Computed values

Compound	Symmetry	Theory	Calculated density [g cm⁻³]	Decomposition energy (negative if stable) [meV per atom]	Atomization energy per atom [eV/atom]	Total density of states (TDOS) at E$_F$ [per eV per atom]
Au1 B1 O2	P2$_1$, #4	r²SCAN	7.94	66	5.38	0.07